Computed values

Gd3Mg3In2Pb(11-21) [No. 189]
functional: DFT-r2SCAN
molecular H2O adsorption energy (DFT, r2SCAN): -0.90 eV

MgAs2O6 [P-31m]
functional: DFT-r2SCAN
enthalpy of formation: -1.77 eV atom⁻¹

α-Y2TiO5(210)
functional: DFT-r2SCAN
ionization energy: 6.58 eV

Y2PbO(110) [No. 122]
functional: DFT-r2SCAN
surface energy: 0.66 J m-2

CaSn7(SCN)8F8 [Cm]
functional: r2SCAN+rVV10
volume per atom: 19.1 Å^3/atom

Sn5Se4 [No. 14]
functional: DFT-HSE06
calculated min. direct gap: 0.76 eV
calculated band gap with SOC: 0.35 eV

Nb2PtTe6 [No. 12]
functional: r2SCAN+rVV10
volume per atom: 26.6 Å^3/atom

V6SnAs [Pm-3]
functional: DFT-r2SCAN
elastic shear modulus: 90 GPa
elastic modulus (E): 233 GPa

CaNi2SiP(112) [No. 129]
functional: RPBE
RPBE-calculated hydrogen adsorption energy ΔE_H*: -0.386 eV
*CO adsorption energy ΔE from RPBE: -1.42 eV
RPBE-calculated ΔE_ads(H) − ΔE_ads(CO): 1.03 eV

MnPd72Si23 [P1]
functional: DFT-PBEsol
remark: the magnetic order is undecided
magnetic moment: 0.05 μ_B/atom

Mg3RhSn [Cmcm]
functional: DFT-PBEsol
elastic shear modulus: 32 GPa
elastic modulus (E): 85 GPa

YTiSbO6 [No. 33]
functional: the study of doping limits (r2SCAN, against HSE06's band edges)
p-type Fermi-level pinning energy above the valence-band maximum: 2.22 eV
n-type Fermi-level limit below E_C: 0.80 eV
minimum of the electron and hole doping limits: 0.80 eV

HgGeSe [No. 11]
functional: r2SCAN+rVV10
enthalpy of formation: -0.09 eV atom⁻¹

LiHf24Si15(010) [No. 44]
functional: DFT-r2SCAN
surface energy: 2.39 J m-2

Ag2ZnSnTeS3 [No. 8]
functional: DFT-HSE06
calculated min. direct gap: 0.90 eV
calculated band gap with SOC: 0.89 eV

AgGeAsSe [R3m], (0001) surface
functional: the study of adsorption in BEEF-vdW (on RPBE's structures)
BEEF-vdW uncertainty in the adsorption energy of HCOO: 0.27 eV

Li2NiMn(PO4)2 [No. 11]
functional: r2SCAN+U
enthalpy of formation: -2.39 eV atom⁻¹

CdSb2 [No. 98]
functional: r2SCAN+rVV10
volume per atom: 31.4 Å^3/atom

Li2CuCo2O6(10-1) [No. 12]
functional: DFT-r2SCAN
surface energy: 0.95 J m-2

CuHg3Se4 [No. 121]
functional: r2SCAN+rVV10
volume per atom: 26.3 Å^3/atom

Ga17As7O42 [No. 1], spin polarisation off
functional: r2SCANh
volumetric mass density: 5.18 g cm⁻³

Cu3TaTe2Se2(010) [No. 35]
functional: r2SCAN+rVV10
surface energy: 0.74 J m-2

TmCuSb2 [P4/nmm]
functional: DFT-r2SCAN
enthalpy of formation: -0.64 eV atom⁻¹

Pb2Se5 [P1]
functional: r2SCAN+rVV10
enthalpy of formation: -0.29 eV atom⁻¹

Eu2Br5 [No. 11]
functional: r2SCAN+rVV10
calculated bandgap energy: 0.00 eV

Sr16TiSn15O48 [No. 87]
functional: G0W0 with spin-orbit coupling
calculated bandgap energy: 4.31 eV

Lu2Co3Al [No. 166]
functional: DFT-r2SCAN
remark: the magnetic order is undecided
magnetic moment: 0.64 μ_B/atom

Sc4V23NiGe24(001) [No. 5]
functional: DFT-r2SCAN
surface energy: 1.76 J m-2

Rb2AgNbSe4 [No. 70]
functional: r2SCAN+rVV10
remark: another defect is cheaper
formation energy E_f of the most favorable swap defect between two different elements: 2.13 eV

Al2SnO5 [Cmcm]
functional: DFT-r2SCAN
static relative permittivity: 15.7

K4(CO3)2·3H2O [C2/c]
functional: r2SCANh
magnetic moment: 0.00 μ_B/atom

Ti8ON [No. 123]
functional: DFT-r2SCAN
remark: the magnetic order is undecided
largest atom-resolved magnetic moment: 0.44 μB
magnetisation μ_0M: 0.00 T
abs((N_↑ − N_↓)/(N_↑ + N_↓)) at E_F: 0.00 %
energy advantage of parallel spin alignment over the best alternative arrangement: -3 meV per magnetic atom